Computed values

| Compound | Space group | Case | Theory | Remark | Result | experiment |
|---|---|---|---|---|---|---|
| InGa3P2As2 | Cm | - | HSE06 | - | density 4.870 g/cm³; mean distance to the nearest neighbour 2.421 Å; lattice constant a 13.19 Å; lattice constant b 7.987 Å; lattice constant c 9.564 Å; β of the conventional cell 133.5 ° | - |
| Hg8Zn4Se6Te3S3 | Cm, #8 | - | r2SCAN | - | energy of mixing from Hg4Zn2Se3Te3 and Hg4Zn2Se3S3 in the P3m1 structure 2.610 meV/atom | - |
| La4SbSe3 | Pmmm | S substituting for Se (site 2 of 2), 1 in 12 | PBEsol | - | density of states within about 0.4 eV of the Fermi level 0.570 states/eV per atom | - |
| ordered Sn0.5Ge0.5S0.5Se1.5 | Cm, #8 | sheet, 2-layer | LDA | doubtful: the gap is so narrow that the bands may be crossed or inverted | calculated band gap 0.12 eV | - |
| Sc4PdIn3 | P4/mmm | W substituting for Sc (12-fold site), 12.5% W | r2SCAN | - | density of states within about 0.4 eV of the Fermi level 0.736 states/eV per atom | - |
| NbMo5Pt2 | P-4m2, #115 | - | r2SCAN | - | density of states within about 0.4 eV of the Fermi level 1.020 states/eV per atom | - |
| BaRh4O8 | R-3m, #166 | - | HSE06 | - | calculated widest gap near the Fermi level 2.691 eV | - |
| Ru6TaMo5Ni4 | Fmm2 | - | r2SCAN | - | density 11.36 g/cm³; mean distance to the nearest neighbour 2.596 Å; lattice constant a 7.548 Å; lattice constant b 7.603 Å; lattice constant c 15.30 Å; mean distance from Mo to its 12 nearest neighbours 2.720 Å | - |
| B6PAs3Sb2 | P3m1 | neutral P vacancy, 48-atom cell | r2SCAN | - | net spin moment of the cell 1 μB | - |
| elpasolite Cs2NaBiF6 | Fm-3m | neutral H interstitial, 30-atom cell | MS1 | - | net spin moment of the cell 0.998 μB; largest spin moment on one atom 0.404 μB | - |
| EuHg3 | - | (0001) film, around 8 Å in thickness | PBEsol+SOC | not the ground state | density of states within about 0.2 eV of the Fermi level 1.318 states/eV per atom; largest spin moment on one atom 6.606 μB; largest orbital moment on one atom, in size 0.304 μB | - |
| As2OS2 | P1 | sheet, 2 layers | PBEsol+D3(BJ) | - | ionization potential 5.58 eV | - |
| Cu2AsSe2S | Cmc21 | (010) surface, 3.7 Å film | HSE12 | doubtful: it includes the strain energy of another functional's geometry | surface energy 0.10 J/m² | - |
| Ca2AgZn3Sn4 | C222 | Ga substituting for Sn (site 2 of 3), 1 in 12 | optB86b-vdW | - | density of states within about 0.4 eV of the Fermi level 0.279 states/eV per atom | - |
| ordered Rb1.5K0.5CuP | Pm, #6 | V_P⁰ (8-fold site), 32-atom supercell | PBEsol | doubtful | net spin moment of the cell 0.229 μB; largest spin moment on one atom 0.009 μB | - |
| Na4SnSe4 | P-421c | (001) surface, 7.3 Å film | HSE06 | - | calculated band gap 2.65 eV | bulk Na4SnSe4 (tetragonal): band gap 2.17 eV (single crystal) |